At the PET-OMat-S (machine-learned potential) level, PtNiNb2Si4 (P-4m2, No. 115) shows an energy of mixing from NbNiSi2 and NbPtSi2 in the P4/nmm structure of -24.16 meV/atom.